Simulation summary

gaseous PhNO2, name: nitrobenzene | ωB97X-D3(BJ) | Hirshfeld charge q(O) per atom: -0.19 e | q_Hirshfeld(N): 0.22 e | stockholder (Hirshfeld) charge on the C atom that carries no H: 0.02 e | net charge on each CH group from Hirshfeld population analysis: 0.04 e
gaseous hfac, name: the neutral radical of the hexafluoroacetylacetonato ligand | ωB97X-D3(BJ) | Hirshfeld charge q(O) per atom: -0.18 e | least positive Hirshfeld partial charge on a single carbon atom bearing no hydrogen: 0.12 e | highest Hirshfeld atomic charge of any C without C–H bonds: 0.24 e | Hirshfeld charge summed over the atoms of the CH moiety: 0.11 e | lowest F Hirshfeld atomic charge: -0.08 e | maximum Hirshfeld atomic charge q_max(F): -0.07 e